## fluorinated monoclinic HfO<sub>2</sub>(001) with 7.6 × 10¹⁴ bridging F atoms/cm², N atom (bonded to H and 2 Si) of intact adsorbed SiMe3(NHSiMe3), coverage 0.95 per nm²
r2SCAN ΔSCF on r2SCAN+rVV10 geometries results
remark: its lab check passed, but had no case like this; one of several forms of this termination; the surface is metastable, as it has a lower form
binding energy E<sub>b</sub> of the nitrogen 1s level with respect to the vacuum level of the surface without adsorbates (calibrated to one measured line): 403.15 eV

## pristine TiN(100), N atom (in C9H24N3Zr; bonded to 2 C and Zr, and to Ti of the surface; one of 2 alike) of the adsorbed product of the step Zr(NEtMe)4 → Zr(NEtMe)3* + NEtMe*, coverage 0.86 per nm²
RPBE ΔSCF on r2SCAN+rVV10 geometries results
remark: its lab check passed, but had no case like this; the product may have lower forms; the hole is probably overscreened in this small cell
N 1s binding energy (referenced to the Fermi level, calibrated to one measured line): 399.01 eV
E<sub>B</sub>(N 1s) − E<sub>B</sub>(substrate N 1s): 1.80 eV

## clean Ge(100)-p(2×2) with buckled dimers, N atom (in C6H18HfN3; bonded to 2 C and Hf, and to Ge of the surface) of the adsorbed product of the step Hf(NMe2)3* → Hf(NMe2)2* + NMe2* (earlier: Hf(NMe2)4 dissociates at its bond to NMe2), coverage 0.78 per nm²
PBEsol ΔSCF on r2SCAN+rVV10 geometries results
remark: its lab check passed, but had no case like this; the product may have lower forms
binding energy E<sub>b</sub> of the nitrogen 1s level with respect to the vacuum level of the surface without adsorbates (calibrated to one measured line): 404.30 eV

## hydroxyl-terminated beta-Ga<sub>2</sub>O<sub>3</sub> (010) surface carrying 5.8 OH/nm² at terminal sites and 5.8 OH/nm² at bridging sites, N atom (in C6H18N3Zr; bonded to 2 C and Zr; one of 2 alike) of the adsorbed product of the step O-H* + Zr(NMe2)4 → O-Zr(NMe2)3* + HNMe2, coverage 0.73 per nm²
PBEsol ΔSCF on r2SCAN+rVV10 geometries results
remark: its lab check passed, but had no case like this; the product may have lower forms
binding energy E<sub>b</sub> of the nitrogen 1s level with respect to the vacuum level of the surface without adsorbates (calibrated to one measured line): 402.26 eV